Computed values

HSE06 hybrid DFT predicts that Ag3SiF8 (C222) has a magnitude of the largest Ag magnetic moment within atomic spheres of 0.22 Bohr magnetons and a magnitude of the largest F magnetic moment within atomic spheres of 0.14 Bohr magnetons.
HSE06 hybrid DFT gives Sr2CuO5C (I-42m, #121) a magnitude of the largest Cu magnetic moment within atomic spheres of 0.68 Bohr magnetons.
HSE06 hybrid DFT gives CrCoO4H2 (P-3m1, #164) a magnitude of the largest Cr magnetic moment within atomic spheres of 2.43 Bohr magnetons.
HSE06 hybrid DFT gives PdLiF4 (P2_1/c, #14) a magnitude of the largest Pd magnetic moment within atomic spheres of 0.61 Bohr magnetons.
HSE06 hybrid DFT predicts that Cs2Mg3ScF12 (R-3m) has a magnitude of the largest F magnetic moment within atomic spheres of 0.16 Bohr magnetons.
HSE06 hybrid DFT predicts that CoCrWO6 (P42nm) has a magnitude of the largest Cr magnetic moment within atomic spheres of 2.40 Bohr magnetons.
HSE06 hybrid DFT predicts that TcNiZnO4 (P1, #1) has a magnitude of the largest Ni magnetic moment within atomic spheres of 1.68 Bohr magnetons and a magnitude of the largest Tc magnetic moment within atomic spheres of 1.44 Bohr magnetons.
HSE06 hybrid DFT predicts that NiSb2F8 (C2/c, #15) has a magnitude of the largest Ni magnetic moment within atomic spheres of 1.76 Bohr magnetons.
HSE06 hybrid DFT gives WCo2Sr3O9 (C2/m, #12) a magnitude of the largest Co magnetic moment within atomic spheres of 3.02 Bohr magnetons and a magnitude of the largest O magnetic moment within atomic spheres of 0.14 Bohr magnetons.
HSE06 hybrid DFT gives CH2CoO3 (R-3, #148) a magnitude of the largest Co magnetic moment within atomic spheres of 2.62 Bohr magnetons.
HSE06 hybrid DFT predicts that Cu2PdO4 (P-1) has a magnitude of the largest Cu magnetic moment within atomic spheres of 0.70 Bohr magnetons.
HSE06 hybrid DFT gives RbFeIrO6 (C2) a magnitude of the largest Fe magnetic moment within atomic spheres of 3.22 Bohr magnetons, a magnitude of the largest Ir magnetic moment within atomic spheres of 0.67 Bohr magnetons and a magnitude of the largest O magnetic moment within atomic spheres of 0.11 Bohr magnetons.
HSE06 hybrid DFT gives CoNbHfSi2 (C2/m, #12) a magnitude of the largest Co magnetic moment within atomic spheres of 1.28 Bohr magnetons.
HSE06 hybrid DFT predicts that Ni4CdCs5F15 (P6_3/mmc, #194) has a magnitude of the largest Ni magnetic moment within atomic spheres of 1.76 Bohr magnetons.
HSE06 hybrid DFT predicts that PdLa4LiO8 (Cmmm, #65) has a magnitude of the largest Pd magnetic moment within atomic spheres of 0.47 Bohr magnetons.
HSE06 hybrid DFT predicts that CrHgCsBr6 (P312, #149) has a magnitude of the largest Cr magnetic moment within atomic spheres of 2.92 Bohr magnetons.